Computed values

According to PBE+D3(BJ), MgZnGe2O6 (space group C2/c) (remark: doubtful: it includes the strain energy of another functional's geometry) has a mixing energy relative to MgGeO₃ and ZnGeO₃ in the C2/c structure of -5.684 meV/atom.

At the DFT-LDA level, MgZn3Ge4O12 (space group C2) (remark: doubtful: it includes the strain energy of another functional's geometry) shows a mixing energy relative to MgGeO₃ and ZnGeO₃ in the C2/c structure of -0.986 meV/atom.